Calculated properties

## HfZrSe$_2$Te$_2$ [P3m1], (1+1) SL
DFT (LDA) results
remark: doubtful: it includes the strain energy of another functional's geometry
heat of formation: -1.08 eV/atom

## ZrTiIr$_6$ intermetallic [R-3m], (2+2) SL
MACE-MPA-0 (machine-learned potential) results
heat of formation: -0.70 eV/atom

## BaSr$_2$Mg intermetallic [P4mm]
DFT-HSE06 results
heat of formation: -0.03 eV/atom

## Zr3Ti3CN2 [P31m], 1 + 1 superlattice
WC results
remark: doubtful: it includes the strain energy of another functional's geometry
heat of formation: -1.09 eV/atom